Calculated properties

1. InTlO2Cl2 [Pmm2]: DFT-r2SCAN net moment 0.0 μB/atom
2. AgTaO3 (silver tantalate) [R-3]: DFT-r2SCAN net moment 0.0 μB/atom
3. IrVSi [Pnma]: DFT-r2SCAN net moment 0.0 μB/atom
4. BaTlO2Br [P4mm]: r2SCANh net moment 0.0 μB/atom
5. Ti7F27 [P1]: r2SCAN+U (remark: the magnetic order is undecided) net moment 0.0 μB/atom
6. Ga2Ca3N4 [C2/c]: DFT-HSE06 net moment 0.0 μB/atom
7. Pb2K2Si2O7 [P-3m1]: DFT-r2SCAN net moment 0.0 μB/atom
8. InI [Fm-3m]: DFT-r2SCAN net moment 0.0 μB/atom
9. AuRbBr3Cl [P21]: r2SCAN+rVV10 net moment 0.0 μB/atom
10. CoYB [P4/nmm]: DFT-PBE net moment 0.0 μB/atom
11. ZnZr(BO3)2 [R-3]: DFT-PBE net moment 0.0 μB/atom
12. MnCoO3 [R3c]: r2SCAN+U net moment 0.0 μB/atom; vs experimental value: MnCoO3 (ilmenite, R-3): saturation moment per atom = 0.144 μB (extrapolated to 0 K and infinite field)
13. Cu6CrO8Br [Fm-3m]: DFT-r2SCAN net moment 0.2 μB/atom
14. CuCaO2Br [Cmcm]: r2SCAN+rVV10 net moment 0.0 μB/atom
15. MgS [Cmcm]: DFT-r2SCAN net moment 0.0 μB/atom
16. Pb2O(SO4) (monobasic lead sulfate) [C2/m]: r2SCAN+rVV10 net moment 0.0 μB/atom
17. Ac3EuO4S2 [P3m1]: DFT-r2SCAN (remark: the magnetic order is undecided) net moment 0.6 μB/atom
18. Na11Zn4As3 [P-6m2]: DFT-PBE net moment 0.0 μB/atom
19. OsK2As2 [Ibam]: DFT-r2SCAN net moment 0.0 μB/atom
20. Cu3ScGeSe4 [P-43m]: DFT-r2SCAN net moment 0.0 μB/atom
21. LuTlCsF5 [P-1]: DFT-PBE net moment 0.0 μB/atom
22. Rb2NaSnF6 [Fm-3m]: DFT-r2SCAN net moment 0.0 μB/atom
23. Be6Li2GeN6 [P-31m]: DFT-r2SCAN net moment 0.0 μB/atom
24. LuOF (lutetium oxyfluoride) [F-43m]: DFT-r2SCAN net moment 0.0 μB/atom
25. Sn6SiO8 [P63mc]: DFT-r2SCAN net moment 0.0 μB/atom
26. W3S16 [P1]: r2SCAN+rVV10 net moment 0.0 μB/atom
27. CsSbSe2 [P21/c]: r2SCAN+rVV10 net moment 0.0 μB/atom
28. Na3Fe4Sb4 [I4mm]: DFT-r2SCAN net moment 0.0 μB/atom
29. SnRb2As2 [Ibam]: r2SCAN+rVV10 net moment 0.0 μB/atom
30. NiTi2B2 [Immm]: DFT-r2SCAN net moment 0.0 μB/atom
31. PdMgGd [P-62m]: DFT-PBE net moment 0.0 μB/atom
32. Cu2LiF4 [C2/m]: DFT-r2SCAN (remark: the magnetic order is undecided) net moment 0.1 μB/atom